Simulation summary

crystal, space group, functional, remark, result
Cs3In2Br9, P6_3/mmc, r2SCAN+rVV10, -, elastic modulus c11 29.7 GPa; elastic modulus c12 10.9 GPa; elastic modulus c13 6.9 GPa; elastic modulus c33 29.9 GPa; elastic modulus c44 5.6 GPa
K2Ga3, I4/mmm, r2SCAN meta-GGA, -, elastic modulus c11 83.7 GPa; elastic modulus c12 2.4 GPa; elastic modulus c13 10.5 GPa; elastic modulus c33 37.3 GPa; elastic modulus c44 17.1 GPa; elastic modulus c66 14.9 GPa
HfPtSi2, Cmcm, r2SCAN meta-GGA, -, elastic modulus c44 82.7 GPa; elastic modulus c55 87.8 GPa; elastic modulus c66 88.2 GPa
Rh3SnB, P4/mbm, r2SCAN meta-GGA, -, elastic modulus c11 313 GPa; elastic modulus c12 170 GPa; elastic modulus c13 159 GPa; elastic modulus c33 351 GPa; elastic modulus c44 62.3 GPa; elastic modulus c66 86.5 GPa
HfZrTiNi2Pd2As4, Pm, r2SCAN meta-GGA, -, elastic modulus c11 201 GPa; elastic modulus c12 109 GPa; elastic modulus c13 94.0 GPa; elastic modulus c22 205 GPa; elastic modulus c23 106 GPa; elastic modulus c33 265 GPa
TiFe6Ge6, P6/mmm, r2SCAN meta-GGA, -, elastic modulus c11 273 GPa; elastic modulus c12 78.3 GPa; elastic modulus c13 68.6 GPa; elastic modulus c33 301 GPa; elastic modulus c44 73.3 GPa
Ba3Hf2MoO9, C2/m, r2SCAN+U, -, elastic modulus c44 112 GPa; elastic modulus c55 112 GPa; elastic modulus c66 94.5 GPa; elastic modulus c15 -13.6 GPa; elastic modulus c25 14.9 GPa; elastic modulus c35 10.4 GPa
Ca4MgAl2Si3O14, P1, r2SCAN meta-GGA, -, elastic modulus c11 169 GPa; elastic modulus c12 53.4 GPa; elastic modulus c13 56.8 GPa; elastic modulus c22 176 GPa; elastic modulus c23 79.5 GPa; elastic modulus c33 182 GPa
YSc2Pd4In, R-3m, r2SCAN meta-GGA, -, elastic modulus c11 166 GPa; elastic modulus c12 96.2 GPa; elastic modulus c13 87.9 GPa; elastic modulus c33 158 GPa; elastic modulus c44 30.1 GPa; elastic modulus c14 -7.4 GPa
NiPt3, C2/m, r2SCAN meta-GGA, -, elastic modulus c44 85.7 GPa; elastic modulus c55 88.3 GPa; elastic modulus c66 75.7 GPa; elastic modulus c15 15.2 GPa; elastic modulus c25 9.4 GPa; elastic modulus c35 -31.8 GPa
Zr2NiPd, Amm2, r2SCAN meta-GGA, -, elastic modulus c11 210 GPa; elastic modulus c12 136 GPa; elastic modulus c13 124 GPa; elastic modulus c22 184 GPa; elastic modulus c23 104 GPa; elastic modulus c33 219 GPa
Ni2RhS4, P-1, r2SCAN meta-GGA, -, elastic modulus c44 70.8 GPa; elastic modulus c55 57.4 GPa; elastic modulus c66 65.4 GPa; elastic modulus c14 -16.3 GPa; elastic modulus c15 18.4 GPa; elastic modulus c16 1.6 GPa
Mg2Ni3Si2, Pmma, r2SCAN meta-GGA, -, elastic modulus c11 160 GPa; elastic modulus c12 63.4 GPa; elastic modulus c13 41.1 GPa; elastic modulus c22 243 GPa; elastic modulus c23 59.4 GPa; elastic modulus c33 133 GPa
La(SH)S, P2_1/m, r2SCAN meta-GGA, elastically unstable, elastic modulus c44 -1.2 GPa; elastic modulus c55 19.1 GPa; elastic modulus c66 27.4 GPa; elastic modulus c15 0.5 GPa; elastic modulus c25 1.3 GPa; elastic modulus c35 -2.8 GPa
Fe8Si2B3, Pmmn, r2SCAN meta-GGA, -, elastic modulus c11 305 GPa; elastic modulus c12 139 GPa; elastic modulus c13 147 GPa; elastic modulus c22 379 GPa; elastic modulus c23 130 GPa; elastic modulus c33 345 GPa
Sc2ZrP, Cmcm, r2SCAN meta-GGA, -, elastic modulus c11 175 GPa; elastic modulus c12 60.6 GPa; elastic modulus c13 64.0 GPa; elastic modulus c22 154 GPa; elastic modulus c23 47.1 GPa; elastic modulus c33 194 GPa